Computed values

r²SCAN run on LaTl7 (space group Fm-3m) finished: incompressibility = 41 GPa
r2SCAN+rVV10 run on BiO₂ (space group C2/c) finished: incompressibility = 93 GPa
r2SCAN+D4 run on δ-Sb₂Te finished: incompressibility = 33 GPa
r2SCAN+rVV10 run on Ga₄Al₅Sb₉ (space group P3m1) finished: incompressibility = 57 GPa
r2SCAN+rVV10 run on NbSe₃ (space group P2₁/m) finished: incompressibility = 45 GPa
r²SCAN run on Tc₃Si (space group P4₂/n) finished: incompressibility = 281 GPa
r²SCAN run on GaAl₅O₉ (space group P3c1) finished: incompressibility = 253 GPa
LDA run on V₄RuPt₇ (space group Cmm2) finished: incompressibility = 297 GPa
r²SCAN run on Mg₃NiNb₂O₉ (space group P321) finished: incompressibility = 168 GPa
r²SCAN run on Y2MnSi4 (space group Amm2) finished: incompressibility = 83 GPa
r²SCAN run on Ba4MgAu5 (space group P21/m) finished: incompressibility = 36 GPa
r2SCAN+U+rVV10 run on Na₇Fe₉O₁₈ (space group P-1) finished: incompressibility = 93 GPa
r2SCAN+U run on Mg₁₀Mn₃O₁₆ (space group C2/m) finished: incompressibility = 159 GPa
r²SCAN run on Zr₅PdGe₂ (space group Cmcm) finished: incompressibility = 125 GPa
r2SCAN+U run on LuV₂O₆ (space group P-1) finished: incompressibility = 110 GPa
r²SCAN run on Na₅Au₃Hf₄O₁₂ (space group Cmcm) finished: incompressibility = 87 GPa
r²SCAN run on FeGa7(BAs4O16)(AsO4)5 (space group C2) finished: incompressibility = 40 GPa
r²SCAN run on Ag16FeAl7B8O32 (space group I-4) finished: incompressibility = 157 GPa
r2SCAN+U run on Sc₁₁W₅O₃₂ (space group P2) finished: incompressibility = 184 GPa
r²SCAN run on Ag₂Te₃O₈ (space group P2₁/c) finished: incompressibility = 31 GPa
r²SCAN run on CsSc₂Zr₂N₅ (space group Cmmm) finished: incompressibility = 155 GPa
r2SCAN+rVV10 run on Be₃WN₄ (space group I-42m) finished: incompressibility = 197 GPa
r2SCAN+rVV10 run on Cu₃TaTe₄ (space group Fmm2) finished: incompressibility = 41 GPa
r²SCAN run on TiMoCo₂Si₂ (space group Pmn2₁) finished: incompressibility = 232 GPa